Calculated properties

Nb3Pd in Cmmm, no. 65 by DFT (r2SCAN) -> volume per atom 17.1 Å³ per atom
Ta5Rh4Pd in P4/mmm, no. 123 by DFT (r2SCAN) -> volume per atom 15.7 Å³ per atom
La2Rh2Ir3B4 in Fmmm, no. 69 by DFT (r2SCAN) -> volume per atom 14.4 Å³ per atom
Y6P2NS3 in C2/m, no. 12 by DFT (r2SCAN) -> volume per atom 20.7 Å³ per atom
C3S2Cl4 in P21/c, no. 14 by r2SCAN+rVV10 -> volume per atom 21.7 Å³ per atom
Nb2CrFe in P4/mmm by DFT (r2SCAN) -> volume per atom 14.7 Å³ per atom
Li3Mg(CO3)(PO4) in P21, no. 4 by DFT (r2SCAN) -> volume per atom 10.1 Å³ per atom
In3P in R-3m by r2SCAN+rVV10 -> volume per atom 24.1 Å³ per atom